Computed values

Crystal  Case  Method  Remark  C 1s XPS peak position on a binding-energy scale zeroed at the adsorbate-free surface's vacuum level and calibrated with one measured line [eV]
hydroxylated (001) face of monoclinic-phase HfO2 bearing 7.6 bridging OH groups per square nanometer  C atom (in C3H9Si; bonded to 3 H and Si; one of 3 alike) of reacted SiMe3Cl (split into C3H9Si (on O) and Cl (on Hf)), adsorbate coverage of 0.95 per nm²  PBEsol ΔSCF on r²SCAN+rVV10 geometries  its lab check passed, but had no case like this; other products may be lower  288.86